crystal, system, functional, remark, result
fluorinated monoclinic HfO2(001) surface with 7.6 bridging F atoms per nm², "Si atom (in SiH3; bonded to 3 H, and to O of the surface) of reacted trisilylamine (split into H6NSi2 (on Hf) and SiH3 (on O)), coverage 0.95 × 10¹⁴ cm⁻²", HSE06 ΔSCF on r2SCAN+rVV10 geometries, "not checked against measurements; one of several forms of this termination; the surface is metastable, as it has a lower form; other products may be lower", Si 2p3/2 binding energy shift relative to Si bonded to 3 H and N in gas-phase SiH3(NSi2H6) 0.33 eV
"amorphous Si3N4 with NH2 and NH surface densities of 4.3 and 4.3 nm⁻², respectively", "Si atom (in a molecule with no bond to the surface; bonded to N and 3 C) of intact adsorbed SiMe3(NMe2), coverage 0.86 × 10¹⁴ cm⁻²", r2SCAN ΔSCF on r2SCAN+rVV10 geometries, "not checked against measurements; one small patch, and a learned potential made the glass; the surface is metastable, as it has a lower form", binding-energy shift ΔEB of the Si 2p3/2 level from that of Si bound to N and 3 C in gaseous (CH3)3SiN(CH3)2 -0.60 eV; ΔEB^IS(Si 2p3/2) with respect to Si bound to N and 3 C in gaseous DMATMS 0.27 eV; core-hole screening (final-state) term of the Si 2p3/2 shift relative to Si bonded to N and 3 C in gaseous (CH3)3SiN(CH3)2 -0.87 eV
"Al2O3 (amorphous, bare surface)", "Si atom (in C3H9Si; bonded to 3 C, and to O of the surface) of reacted SiMe3Cl (split into C3H9Si (on O) and Cl (on Al)), coverage 0.90 × 10¹⁴ cm⁻²", PBEsol ΔSCF on r2SCAN+rVV10 geometries, "not checked against measurements; one small patch, and a learned potential made the glass; other products may be lower", "Si 2p3/2 photoelectron line shift in binding energy, with Si coordinated to 3 C and one Cl in TMCS vapor set to zero -0.32 eV"
"AlN(10-10), with one NH2 on each top Al and one H on each top N", "Si atom (bonded to 2 H and 2 Cl, and to 2 N of the surface) of intact adsorbed SiH2Cl2, coverage 1.08 per nm²", HSE06 ΔSCF on r2SCAN+rVV10 geometries, "not checked against measurements; partly dissociated, with a bond stretched by over 18%", Si 2p3/2 XPS chemical shift vs. Si bonded to 2 H and 2 Cl in SiH2Cl2 vapor -3.61 eV